unsupported (001) nanosheet comprising 6 cationic layers of m-HfO2 (P21/c), with 1 × (O added as a peroxide) on each face per 26 Å² cell / r²SCAN+rVV10 (remark: not checked against measurements) / Δd_1,2/d_bulk (cation layers counted from the surface, average of both surfaces): 0.8 % / Δd_2,3/d_bulk (cation layers counted from the surface, average of both surfaces): 0.8 % / Δd_3,4/d_bulk (cation layers counted from the surface, average of both surfaces): 0.7 %